Calculated properties

[HSE06] aluminum nitride, carbon–gallium complex (CN–GaAl), in its lowest form at each charge (remark: not checked against measurements): lowest principal value of the elastic dipole (positive if it expands the crystal) (charge 0) = 4.1 eV, middle principal value of the elastic dipole (positive if it expands the crystal) (charge 0) = 9.2 eV, highest principal value of the elastic dipole (positive if it expands the crystal) (charge 0) = 9.8 eV
[r2SCAN ΔSCF] α-stannous oxide, potassium–yttrium complex (KSn–YSn), charge 0, atom: O with 2 Sn at 2.14 to 2.15 Å, 1 Y at 2.15 Å and 1 K at 2.65 Å, 2.1 Å from the defect (remark: such values missed their lab check): core-level O 1s binding-energy shift (relative to the perfect crystal) = -0.37 eV, initial-state part of the O 1s shift (relative to the perfect crystal) = -0.68 eV, final-state (screening) part of the O 1s shift (relative to the perfect crystal) = 0.31 eV
[PBEsol on r2SCAN+rVV10 geometries] isolated HfO2(100) slab of 8 cation layers cleaved from the bulk polar orthorhombic Pmn21 phase, indexed on a 3.4 × 5.1 × 3.8 Å cell, with 2 H2O taken up on each face per 39 Å² cell (remark: not checked against measurements; sensitive to the arrangement of H): magnitude of the difference between its faces' vacuum levels = 0.01 eV
[r2SCAN] polar o-ZrO2 with 6.25% of the cations replaced by Sr and 3.12% of the O sites left vacant as compensation, clamped to the polar phase's (111) plane at 0% biaxial strain, in its own lowest orientation, one quasi-random Zr30Sr2O62 cell (remark: not checked against measurements): calculated band gap (counting any defect levels) = 3.99 eV
[HSE06 (partly with r2SCAN force constants) + T-matrix and Boltzmann transport] indium gallium zinc oxide (R3m), potassium on the indium site (KIn), ordered model, charge -2, no free-carrier scattering, 1e20 defects/cm³, averaged over directions (remark: the same calculation in r2SCAN missed its lab check on dopants that give free carriers; the defect's scattering is probably a little low; the real, disordered material conducts heat much less well; probably a little high, from the phonon mesh): reduction of the lattice thermal conductivity at 300 K = 13 %, added thermal resistivity at 300 K = 6.1 m K/kW
[r2SCAN molecular dynamics] gallium(III) phosphide (F-43m), PKA on the Ga sublattice, bonded to 4 P, 144-atom cell at 0 K, kicked about 3° off [-1-1-1], 68° from pointing at a bonded neighbour, on a line that passes 2.1 Å from the P atom 4.0 Å ahead, one trajectory after a recoil of 9.95 eV: distance of the struck atom from its site (at 650.97 fs) = 4.61 Å
[PBEsol] β-Si3N4(0001) covered with NH2 (6.0 nm⁻²) and NH (6.0 nm⁻²), band of the symmetric N-H stretch of weakly hydrogen-bonded NH2 bonded to Si (2 modes per cell) at the reacting site after the step N-H* + Mo(NtBu)2(NMe2)2 → N-Mo(NtBu)2(NMe2)* + HNMe2, 1.5 nm² cell (remark: not checked against measurements; the product may have lower forms): infrared intensity (per cell, field normal to the surface) = 13 km/mol
[ωB97M-V/SMD//B3LYP-D4 with 12 explicit outer waters] aqueous [Au(C2H7NO)2(H2O)]³⁺, square planar, singlet, ligand bound by 1 alcohol OH and 2 amine N, protonated at alcohol O and coordinated alcohol O; ligand, in any protonation state: ethanolamine: total intrinsic atomic orbital charge on the outer waters = 0.68 e
[ωB97M-V/SMD//B3LYP-D4] the aqueous cleavage of the Si-N bond of SiF3-N(SiH3)2 (a cluster model of silicon nitride) by water, 1 further explicit water, in pure water, associative path (remark: this method missed its lab check; the change with temperature is unreliable; ωB97M-V's Si-N barriers are far below those from measured etch rates): Gibbs energy barrier at 80 °C (largest rise from the reactants or any minimum reached first) = 71.8 kJ/mol, log10 of the Eyring rate per bond in s⁻¹ (80 °C, in pure water) = 2.2, Gibbs energy barrier at 160 °C (largest rise from the reactants or any minimum reached first) = 86.0 kJ/mol, log10 of the Eyring rate per bond in s⁻¹ (160 °C, in pure water) = 2.6
[LDA] polar o-ZrO2 co-doped on the cation sublattice with Mg (6.25%) and Mo (6.25%), stress-free, one quasi-random Zr28Mg2Mo2O64 cell, uniform polarization reversal through the tetragonal structure (remark: not checked against measurements): switching barrier = 26.0 meV per formula unit, energy of the reversed state relative to the start, with the dopants left in place = -1.1 meV per formula unit, spontaneous polarization (half the charge switched along c) = 56.4 μC/cm²
[HISS] monoclinic zirconium oxide, interstitial carbon atom (C_i), net spin 0 μB at charge 0 and 1 μB at charge -1, in a metastable form at charge 0 (remark: one charge is never the lowest (negative U)): mass-weighted displacement ΔQ between the charge states (0/-1) = 2.81 amu^½ Å, largest displacement of an atom between the charge states (0/-1) = 0.41 Å
[r2SCAN] polar o-HfO2 with 6.25% of the cations replaced by La and 1.56% of the O sites left vacant as compensation, (111) film at 0% biaxial strain, one quasi-random Hf30La2O63 cell, uniform polarization reversal with the polar and spacer layers swapping roles (remark: the same calculation in r2SCAN+rVV10 missed its lab check; another path to the same state is lower; real films switch at far lower fields): intrinsic coercive field from the path's steepest slope (forward) = 13.2 MV/cm, intrinsic coercive field from the path's steepest slope (backward) = 10.7 MV/cm